cluster of 4 Nb atoms on Cu(111) (lowest form found, unreacted with the surface) was studied in RPBE (remark: the same calculation in r2SCAN+rVV10 missed its lab check), where its average adatom–adatom binding energy per atom of the cluster, isolated-adatom reference (positive = attractive) equals 1.89 eV, its ΔE for detaching one adatom to infinite separation on the surface equals 2.54 eV, its energy per atom above the bulk-metal reference equals 1.53 eV, its binding energy per atom relative to free atoms (positive = bound) equals 4.85 eV and its E_2 + E_2 − E_N (adsorbed clusters, N the total number of atoms) equals 2.25 eV.